Crystal & Space group & Theory & Formation energy from the elements [eV/atom] \\
\hline
ordered Hf0.625Ti0.375N & No. 12 & MACE-MPA-0 (machine-learned potential) & -1.79 \\